Computed values

DFT-r2SCAN run on ScIn2Al3N6 in Cm, mercury substituting for aluminum (Hg_{Al}) (site 2 of 3), sublattice concentration 1/9 finished: net spin magnetization integrated over the cell = 0.999 μ_B, maximum atom-resolved spin moment = 0.283 μ_B
DFT-PBEsol run on TaNi7As2 in I4/mmm, (100)-oriented surface, d_slab = 3.7 Å finished: surface energy γ = 1.92 J/m2
DFT-r2SCAN run on Ni3Al2AgCu9 in Cm finished: average volume per atom = 12.0 Å³ per atom
DFT-r2SCAN run on Na3TaS4 (sodium tetrathiotantalate) in I-42m, (100)-oriented surface, d_slab = 6.2 Å finished: E_vac − E_CBM = 2.60 eV
vdW-DF-C09 run on Ru2IrCo4 in R3m, (11-20)-oriented surface, d_slab = 3.9 Å finished: net spin moment = 0.90 μB/atom
DFT-HSE06 run on Ta3In2Se6 in R32, (10-11)-oriented surface, d_slab = 5.0 Å finished: average DOS within approximately ±0.2 eV of the Fermi level = 0.105 states/eV per atom
DFT-r2SCAN run on Nb2CoAl3 in P6_3/mmc finished: cell length a = 5.124 Å, cell length c = 7.756 Å, ρ = 6.134 g/cm3, average nearest-neighbor distance = 2.557 Å, minimum interatomic distance = 2.438 Å
DFT-HSE06 run on Nb4Cr4CN3 in Amm2, oxygen substituting for nitrogen (O_{N}) (site 2 of 2), sublattice concentration 1/6 finished: substitution energy = -1.54 eV